First-principles data

Within LDA, the (001) surface of PtSn₄ (P4/nbm, No. 125) (11.2 Å slab) (remark: doubtful: it includes the strain energy of another functional's geometry) is found to have a surface energy of 0.51 J m⁻².
The (112̄0) surface of CaLaPTe (R3m, No. 160) (10.8 Å slab) was studied in LDA (remark: doubtful: it includes the strain energy of another functional's geometry), where its surface energy equals 1.05 J m⁻².
Within PBEsol, the (112̄0) surface of MgAu₂ZnAl (P3m1, No. 156) (6.7 Å slab) is found to have a surface energy of 0.99 J m⁻².
Within r2SCAN+SOC, the (010) surface of Sr3In4Ga2 (C2/m) (4.9 Å film) (remark: doubtful: it includes the strain energy of another functional's geometry) is found to have a surface energy of 0.73 J m⁻².
Within HSE06, the (100) surface of ordered InGaS₂.₅Se₀.₅ (C2, No. 5) (13.9 Å slab) (remark: doubtful: the cells may differ in a second way, such as a distortion that only some of them made, so their differences needn't come from the stated change) is found to have a surface energy of 0.03 J m⁻².
Within r2SCAN, the (100) surface of ordered Hf₀.₅Zr₀.₅TaSi (I4mm, No. 107) (9.5 Å slab) is found to have a surface energy of 2.58 J m⁻².
Within PET-OMat-S (machine-learned potential), the (100) surface of K₂CdGeSe₄ (I4̄, No. 82) (3.8 Å slab) is found to have a surface energy of 0.23 J m⁻².
Within r2SCAN, the (001) surface of V₄SbSe₈ (F4̄3m, No. 216) (15.3 Å slab) is found to have a surface energy of 0.15 J m⁻².